DFT results

| crystal | symmetry | system | functional | result |
|---|---|---|---|---|
| Zn<sub>8</sub>S<sub>5</sub>Se<sub>2</sub>Te | P3m1, trigonal | (0001) plane strained biaxially by +0.75% | DFT-PBEsol | energy at which optical absorption first reaches 10 per micrometre 2.969 eV; optical reflectivity at a wavelength of 589 nm 24.37 %; 589 nm refractive index 2.941; optical constant k at λ = 589 nm 0.147; 193 nm refractive index 1.985; optical constant k at λ = 193 nm 2.203 |
| In<sub>8</sub>CoY<sub>2</sub> | P4/mmm, tetragonal | - | DFT (r2SCAN) | calculated density 7.602 g/cm³; mean nearest-neighbour distance 2.985 Å; a-axis lattice constant 4.564 Å; c 12.12 Å; Y-site bond length averaged over the 12 nearest neighbours 3.242 Å |